When Ba₂PbCeO₆ (R3̄, #148) is calculated with r²SCAN, the 5p-projected electron count per Ba site in the occupied bands is 5.9, the band center ε_5p − E_VBM of occupied Ba states is -10.73 eV, the 6s-projected electron count per Pb site in the occupied bands is 1.0, the band center ε_6s − E_VBM of occupied Pb states is -6.41 eV, the 6p-projected electron count per Pb site in the occupied bands is 0.9 and the band center ε_6p − E_VBM of occupied Pb states is -2.97 eV.
When MgPd₆Cu₅ (Immm, #71) is calculated with r²SCAN, the 4d-projected electron count per Pd site in the occupied bands is 9.5, the E_F-referenced center of mass of the occupied Pd 4d partial DOS is -2.59 eV, the 3d-projected electron count per Cu site in the occupied bands is 9.8 and the E_F-referenced center of mass of the occupied Cu 3d partial DOS is -2.04 eV.